{"formula": "Ga dangling bond (backed by three N) with the Ga replaced by Si, near the interface of SiO2 on the polar faces of Al0.25Ga0.75N", "case": "site in Al0.25Ga0.75N, distance to interface 1 = 0.5 Å, Al0.25Ga0.75N(0001) metal face next to SiO2", "xc": "r2SCAN meta-GGA", "remark": "one site in one model; shallow levels aren't counted; a nearby site is lower; a lower state of another sort isn't counted", "stable charge state q at EF = EV (Al0.25Ga0.75N) [e]": 2, "stable charge q at the Al0.25Ga0.75N conduction-band edge Fermi level position [e]": 0.00}